NbLa$_{2}$O$_{5}$ (I4/m, No. 87); DFT (r2SCAN); mean atomic volume: 15.6 A^3/atom
YHfFe10 (Pmmm); DFT (r2SCAN); mean atomic volume: 14.3 A^3/atom
Bi$_{7}$Sb$_{3}$ (R3m, No. 160); r2SCAN+rVV10; mean atomic volume: 34.2 A^3/atom
GaY$_{4}$Ge$_{3}$ (Pmm2, No. 25); DFT (r2SCAN); mean atomic volume: 23.0 A^3/atom